Simulation summary

Compound; Space group; Case; Functional; Lowest optical phonon frequency at Γ (imaginary shown as negative) [cm^-1]
tetragonal ordered Mo0.5W0.5O3; P4mm; -1% biaxial strain in the (001) plane; PBEsol; -409.2